Computed values

- the reaction Ir(C2H4)2(acac)* → Ir(C2H4)(acac)* + C2H4* on Ir(211) precovered with 1.6 acac per nm², 1.82 nm² cell, acac: acetylacetonate: RPBE//rev-vdW-DF2 (remark: the layer has a lower arrangement that the search missed; the barrier may be too high, as the path starts above the reactants' lowest state; the layer rearranges into a higher form than its reference, and a lower one may exist; the search may have missed a lower arrangement of the layer; DFT didn't follow the whole path; the reactant is unbound in this method, so this means little) activation barrier relative to the adsorbed reactant 0.51 eV